tetragonal BiOS (space group I4/mmm) by r2SCAN => density 7.53 g/cm³, energy above competing phases 86 meV/atom, cohesive energy 3.56 eV/atom
orthorhombic ScTeSe (space group Cmcm) by r2SCAN+rVV10 => energy of formation -1.43 eV per atom
monoclinic CaNi$_7$Ge$_{12}$O$_{32}$ (space group Cm) by r2SCAN+U => density 5.63 g/cm³, energy above competing phases 87 meV/atom
monoclinic Nb$_2$Se (space group C2/m), (001) surface by r2SCAN => adsorption energy of whole H2O in r2SCAN -0.64 eV
tetragonal Mg$_8$CrPd$_{40}$Sb$_7$ (space group I4/mmm) by r2SCAN => shear modulus 47 GPa, Young's modulus 126 GPa
tetragonal MgGa$_2$SiAs$_4$ (space group I-42m), (103) surface by r2SCAN => surface energy 0.80 J/m²
rhombohedral Na$_2$GeTeO$_6$ (space group R3), neutral vacancy on the O sublattice (V$_{\mathrm{O}}$), O-rich by HSE06 => defect formation energy 2.66 eV
orthorhombic CsSmSiS$_4$ (space group P2$_1$2$_1$2$_1$) by HSE06 => density 3.70 g/cm³, energy above competing phases -50 meV/atom [experiment: CsSmSiS4 (orthorhombic): density 3.814 g/cm³ (single crystal, X-ray density)]
anti-CdI2-type Ta$_2$C by PBEsol => density 15.21 g/cm³, energy above competing phases -92 meV/atom, states at Fermi level 0.22 per eV per atom [experiment: density 14.9 g/cm³ (X-ray density)]
orthorhombic TiCuSi (space group Pnma), (112) surface by r2SCAN => surface energy 1.99 J/m²
tetragonal CuCd$_2$GaTe$_4$ (space group I-42m) by r2SCAN+rVV10, without spin-orbit coupling, over all directions => mean electron mass 0.09 electron masses
triclinic Na$_4$TiO$_4$ (space group P-1) by HSE06 => calculated band gap 4.92 eV
Ba2ZnSi2O7 (space group C2/c) by HSE06 => calculated band gap 5.99 eV
trigonal Sr$_5$Nb$_4$O$_{15}$ (space group P-3c1) by HSE06 => net moment 0.00 μB per atom
hexagonal VS$_2$ (space group P6$_3$/mmc) by r2SCAN+rVV10 => density 3.65 g/cm³, energy above competing phases 22 meV/atom, cohesive energy 4.74 eV/atom, states at Fermi level 0.24 per eV per atom
Ba3PbN (space group P63/mmc) by r2SCAN => density 5.96 g/cm³, energy above competing phases -3 meV/atom, cohesive energy 3.48 eV/atom, states at Fermi level 0.56 per eV per atom
rhombohedral In$_2$Ta$_2$NbSe$_6$ (space group R32) by r2SCAN+rVV10 => net moment 0.00 μB per atom
αII-VO(PO$_4$) by r2SCAN => calculated least direct gap 2.36 eV
tetragonal AgCd$_2$AlTe$_4$ (space group I-42m), substitutional Cr on the Al site (Cr$_{\mathrm{Al}}$) by the study of a defect (r2SCAN+rVV10, against HSE06's band edges) => defect's formation energy in mid-gap, under the growth that favours it 1.27 eV
tetragonal HfPt$_{12}$Sn$_3$ (space group P4/mmm) by r2SCAN => energy of formation -0.59 eV per atom
A15 Ta$_3$Sn, (210) surface by r2SCAN => work function 4.32 eV
cubic Mg$_6$NiO$_8$ (space group Fm-3m), substitutional Al on the Ni site (Al$_{\mathrm{Ni}}$) by the study of a defect (r2SCAN, against HSE06's band edges, with one trapped carrier's self-interaction removed) => defect's formation energy in mid-gap, under the growth that favours it 1.42 eV, defect's formation energy in mid-gap on its cheapest site, under the growth that favours it 1.42 eV
monoclinic Zn$_3$Al$_2$Se$_6$ (space group C2) by r2SCAN+rVV10 => density 4.70 g/cm³, energy above competing phases 18 meV/atom, cohesive energy 3.51 eV/atom
Ru2TaGe (space group I4/mmm) by r2SCAN+rVV10 (remark: the magnetic order is undecided) => net moment 0.23 μB per atom
cubic TiTc$_2$Sb (space group Fm-3m) by r2SCAN => energy of formation -0.41 eV per atom
monoclinic CuMg$_2$InSe$_4$ (space group Cm) by HSE06 => calculated band gap 1.03 eV
Pb15Tm8SnSb8O48 (space group P1) by r2SCANh => volume 14.1 Å³ per atom
tetragonal Ag$_2$MgGeS$_4$ (space group I-4) by HSE06 => calculated least direct gap 2.43 eV, calculated band gap with spin-orbit coupling 2.42 eV
monoclinic Mn$_2$Fe$_3$Al$_4$ (space group C2/m) by r2SCAN => density 5.52 g/cm³, energy above competing phases 104 meV/atom, cohesive energy 4.04 eV/atom, states at Fermi level 0.49 per eV per atom
tetragonal Sr$_3$Ga$_2$O$_6$ (space group I4/mmm) by r2SCAN => volume 13.6 Å³ per atom
NaCuTe2 (space group P4/nmm) by r2SCAN+rVV10 => shear modulus 12 GPa, Young's modulus 31 GPa
Dy2NiSi2 (space group C2/m) by r2SCAN+rVV10 => bulk modulus 109 GPa